## Ba4Sn3O10 (Ruddlesden-Popper), at zero stress
r2SCAN+rVV10 results
remark: not checked against measurements
energy relative to 3 perovskite BaSnO3 + 1 rock-salt BaO: -456.4 meV per formula unit